* Fe₂Co₃Ni₃ intermetallic (R3̄m): SevenNet-0 (machine-learned potential) formation energy per atom -0.01 eV per atom
* Hg₅SSe₂Te₂ (R3m): r2SCAN+D3(BJ) formation energy per atom -0.19 eV per atom
* Li5EuIn (Pnma): PBE+U formation energy per atom -0.14 eV per atom
* potassium thallium tin fluoride KTlSnF₆ (P3m1): AM05 formation energy per atom -2.45 eV per atom
* magnesium scandium gallium oxide Mg₃ScGaO₆ (R3m): r2SCAN meta-GGA (remark: doubtful: it includes the strain energy of another functional's geometry) formation energy per atom -2.97 eV per atom
* hafnium titanium vanadium oxide HfTiV₂O₈ (Cm): DFT (PBEsol) formation energy per atom -2.82 eV per atom
* scandium indium nitride Sc₄InN₅ (R3̄m): DFT (PBE) formation energy per atom -1.45 eV per atom
* Si₃Ge₃N₈ (Pm): WC (remark: doubtful: it includes the strain energy of another functional's geometry) formation energy per atom -0.62 eV per atom
* HfSSe, freestanding sheet: DFT (PBEsol) formation energy per atom -1.45 eV per atom
* HfZrW₂Mo₂ intermetallic (Imm2): DFT-LDA (remark: doubtful: it includes the strain energy of another functional's geometry) formation energy per atom -0.14 eV per atom
* Ru2CoNiPt4 (R-3m): DFT (PBE) (remark: doubtful: it includes the strain energy of another functional's geometry) formation energy per atom 0.27 eV per atom
* potassium tantalum niobium sulfide K₂TaNbS₆ (P4/mmm): revTPSS (remark: doubtful: it includes the strain energy of another functional's geometry) formation energy per atom -0.97 eV per atom
* cadmium zinc scandium oxide CdZn₂Sc₂O₆ (R3m): DFT (PBEsol) formation energy per atom -2.30 eV per atom
* Ta5NbV2C8 (P2/m): SCAN (remark: doubtful: it includes the strain energy of another functional's geometry) formation energy per atom -0.57 eV per atom
* hexagonal WC (P-6m2): PET-OMAD-S (machine-learned potential) formation energy per atom -0.24 eV per atom; vs experiment: formation enthalpy -40.2 kJ/mol (298 K)
* titanium vanadium carbide TiVC₂ (R3̄m): DFT (PBE) formation energy per atom -0.68 eV per atom
* TiTaAl₂ intermetallic (Pmmm): SevenNet-0 (machine-learned potential) formation energy per atom -0.37 eV per atom
* niobium manganese boride Nb₂MnB₂ (P4/mbm), magnetic ordering: ferromagnetic: DFT (PBE) (remark: doubtful: it includes the strain energy of another functional's geometry) formation energy per atom -0.65 eV per atom
* hafnium zirconium vanadium nitride HfZrVN₃ (P3m1): revTPSS (remark: doubtful: it includes the strain energy of another functional's geometry) formation energy per atom -1.55 eV per atom
* TaRu₂ intermetallic (Fd3̄m): DFT (PBE) formation energy per atom -0.05 eV per atom
* barium bismuth tantalum oxide Ba₂BiTaO₆ (P4/mmm): DFT (PBEsol) formation energy per atom -2.45 eV per atom
* cobalt gallium aluminum oxide Co₄GaAlO₇ (P6₃/mmc): PBE+U formation energy per atom -1.81 eV per atom
* LuFe₆Ge₃Si₃ (P6̄m2): vdW-DF-C09 (remark: doubtful: it includes the strain energy of another functional's geometry) formation energy per atom -0.44 eV per atom
* SrMnB₃O₇ (Cmme): PBE+U formation energy per atom -2.85 eV per atom
* yttrium scandium indium nitride YScInN₃ (Cmmm): DFT (PBE) formation energy per atom -1.05 eV per atom
* GaBNSb (Pmn21): r2SCAN meta-GGA formation energy per atom 0.01 eV per atom
* strontium calcium oxide Sr₂CaO₃ (P3̄m1): SevenNet-0 (machine-learned potential) formation energy per atom -2.81 eV per atom
* Ag3Cu3Sb2 (Pmm2): DFT (PBE) (remark: doubtful: it includes the strain energy of another functional's geometry) formation energy per atom 0.15 eV per atom
* Al₄C₂Sn (R3m): rev-vdW-DF2 formation energy per atom 0.04 eV per atom
* HgZn₃S₃Se (P3m1): PET-OMat-S (machine-learned potential) formation energy per atom -0.59 eV per atom
* Cd₆S₃SeTe₂ (P3m1): DFT (PBEsol) formation energy per atom -0.48 eV per atom
* tungsten trisulfide (P6/mmm): revPBE (remark: doubtful: it includes the strain energy of another functional's geometry) formation energy per atom -0.03 eV per atom